monoclinic Cu₂MnGeTe₂S₂ (space group #5) by r2SCAN meta-GGA → Mn quadrupolar coupling constant CQ (absolute value) 26.5 MHz, highest ν_NQR(Mn) 7.42 MHz, main component Vzz of the EFG tensor at Ge -2.44 ×10²¹ V/m², electric field gradient asymmetry η at the germanium nucleus 0.65, Ge quadrupolar coupling constant CQ (absolute value) 11.6 MHz, highest ν_NQR(Ge) 1.86 MHz
Na3InCr2O6 (space group C2/m) by r2SCAN+U shifted to the HSE06 gap → refractive index in the long-wavelength limit 1.90, high-frequency dielectric constant 3.59, refractive index at 589 nm 1.93, birefringence Δn at long wavelengths 0.120, birefringence at 589 nm 0.131, Abbe number (νd) 35